LaPtGa2Al4 (P4/mmm) by r²SCAN+rVV10 -> calculated band gap 0.00 eV
Cd6SSe4Te (100) surface (C2, No. 5), 6.5 Å film by PBEsol -> surface energy 0.36 J/m²
CsZnI3 (C2/m, No. 12) by HSE06 -> calculated smallest direct gap 4.189 eV, hole mass (harmonic mean over directions) 0.766 m_e
MgY3Ir2RhZn2 (Amm2, No. 38) by r2SCAN -> calculated band gap 0.00 eV
HgZnS2 (100) surface (Pna2_1, No. 33), 10.2 Å film by PBEsol -> surface energy 0.32 J/m²
TiNb3Mo5 (Imm2, No. 44) by r2SCAN -> mean distance from Ti to its 14 nearest neighbours 2.972 Å
Ba2Bi2LiAgS2Se4 (Amm2, No. 38) by r2SCAN -> mean distance from Ag to its 4 nearest neighbours 2.639 Å
Ni6AuAg3Sn2 (P3m1, No. 156) by r2SCAN (remark: doubtful) -> density of states within about 0.4 eV of the Fermi level 0.801 states/eV per atom